- Ca2TiVO6 [P4/mmm, No. 123]: PBEsol (remark: doubtful) density ρ 4.161 g/cc, average nearest-neighbour interatomic distance 2.043 angstrom, lattice parameter along the a axis 5.374 angstrom, cell parameter along the c axis 3.800 angstrom, average distance from the V site to its 6 nearest neighbors 1.881 angstrom